Computed values

NaAlPH (P63mc, hexagonal), under an applied pressure of 7.5 GPa / HSE06 / computed smallest direct gap 3.878 eV
V3ZnC2 (vanadium zinc carbide) (P63/mmc, hexagonal) / HSE06 / formation energy -0.56 eV/atom